* Cu2O(100) with 5.6 bridging OH per nm² (a model of copper's native oxide), carrying the product of Mo(cht)(CO)3 → Mo(cht)(CO)2* + CO, reaction Mo(cht)(CO)2* + H2 → Mo(cht)(CO)(H2)* + CO, 1.43 nm² cell: r2SCAN+rVV10 length of the new Mo-H bond in the product 1.82 Å